Calculated properties

When a Co substitutional on In in indium(III) arsenide (charge -1, 3 unpaired electrons, no free-carrier scattering, 1e20 defects/cm³) is calculated with r2SCAN + T-matrix and Boltzmann transport (remark: this method missed its lab check on dopants that give free carriers; the defect's scattering is probably a little low; leaves out scattering by the defect's spin or reorientation; the host's gap nearly or wholly closes in this functional), the suppression of the phonon thermal conductivity at 300 K is 23 % and the increase in thermal resistivity at 300 K is 12 m K/kW.
We ran PBEsol (partly with r2SCAN force constants) + T-matrix and Boltzmann transport on a Si substitutional on Te in zinc telluride (charge -2, no free-carrier scattering, 1e20 defects/cm³) (remark: the same calculation in r2SCAN missed its lab check on dopants that give free carriers; the defect's scattering is probably a little low; the change in the bonds probably reaches beyond the atoms calculated) and found that its suppression of the phonon thermal conductivity at 300 K is 27 % and its increase in thermal resistivity at 300 K is 17 m K/kW.
When H on Se's site in zinc-blende ZnSe in F-43m (charge +1, H relaxed off the site, no free-carrier scattering, 1e20 defects/cm³) is calculated with r2SCAN + T-matrix and Boltzmann transport (remark: this method missed its lab check on dopants that give free carriers; the defect's scattering is probably a little low), the suppression of the phonon thermal conductivity at 300 K is 46 % and the increase in thermal resistivity at 300 K is 47 m K/kW.
When Zn on C's site in C in Fd-3m (neutral, 2 unpaired electrons, 1e20 defects/cm³) is calculated with HSE06 (partly with r2SCAN force constants) + T-matrix and Boltzmann transport (remark: the same calculation in r2SCAN missed its lab check; leaves out scattering by the defect's spin or reorientation; rough, as its spin state depends on the k-points), the suppression of the phonon thermal conductivity at 300 K is 86 % and the increase in thermal resistivity at 300 K is 2.4 m K/kW.